Compound; Space group; Functional; Result
La3Ru2B2N3; #139; r²SCAN; compression modulus 167 GPa
Mg4Ag4Ga3; #12; r²SCAN; "bare Drude plasma energy 5.69 eV; smallest principal value of unscreened ħω_p 4.46 eV; lowest bulk plasmon energy 10.83 eV; plasmonic quality factor −ε1/ε2 at 633 nm 0.40; solar-weighted absorptance of an optically thick sample 26 %; daylight transmittance of a 10 nm film 13 %"
Zr3Rh2AuAl3; #189; r²SCAN; average interband ε₂ between 800 and 2500 nm 29
Ca2Pt3Al4Ge; #115; r²SCAN; "reflectivity (450 nm) 60 %; reflectivity (550 nm) 71 %; reflectivity (633 nm) 67 %; reflectivity (650 nm) 66 %"
Nb6MoSn; #200; r²SCAN; "bare Drude plasma energy 3.17 eV; lowest bulk plasmon energy 20.29 eV; plasmonic quality factor −ε1/ε2 at 633 nm 0.24; solar-weighted absorptance of an optically thick sample 33 %; daylight transmittance of a 10 nm film 15 %; average interband ε₂ between 800 and 2500 nm 73"
C18H16CdN14O2; #2; r2SCAN+rVV10; "effective mass of holes in a direction inclined at 8° to [111] 2.6 mₑ; effective mass of holes in a direction inclined at 20° to [10−1] 4.8 mₑ; effective mass of holes in a direction inclined at 20° to [01−1] 11 mₑ"
Eu(OH)Br; #12; r²SCAN; "closest O–H contact distance 0.96 angstrom; closest Eu–O contact distance 2.45 angstrom; closest H–Br contact distance 2.88 angstrom"
Rb(NH3)2Se; #15; r2SCAN+rVV10; "imaginary dielectric function ε2 (interband only) at 0.5 eV 0.01; imaginary dielectric function ε2 (interband only) at 0.75 eV 0.00; imaginary dielectric function ε2 (interband only) at 1 eV 0.00; imaginary dielectric function ε2 (interband only) at 1.25 eV 0.00; imaginary dielectric function ε2 (interband only) at 1.5 eV 0.00; imaginary dielectric function ε2 (interband only) at 2 eV 0.04"
Tl6MnBr8; Fm-3m; r2SCAN+U+rVV10 shifted to the HSE06 gap; "refractive index in the long-wavelength limit 2.08; ε_inf 4.33; n at 589 nm 2.18; Abbe number 14; lowest photon energy with direct absorption coefficient α_dir ≥ 1 μm⁻¹ 3.11 eV; theoretical offset of the absorption onset above the band gap 0.14 eV"
Ba2As2Se5; Ima2; r2SCAN+rVV10; "closest As–Se contact distance 2.36 angstrom; closest Ba–Se contact distance 3.26 angstrom"
Ba4Ag3Ga; #25; r²SCAN; "Ba 5p PDOS per atom integrated over occupied states 6.0; mean energy of the filled barium 5p states measured from the Fermi level -14.40 eV; Ag 4d PDOS per atom integrated over occupied states 9.9; mean energy of the filled silver 4d states measured from the Fermi level -4.97 eV; Ga 4s PDOS per atom integrated over occupied states 1.7; mean energy of the filled gallium 4s states measured from the Fermi level -5.74 eV"
Sc4Rh2PtSn; #166; r²SCAN; "reflectivity (450 nm) 37 %; reflectivity (550 nm) 30 %; reflectivity (633 nm) 44 %; reflectivity (650 nm) 48 %"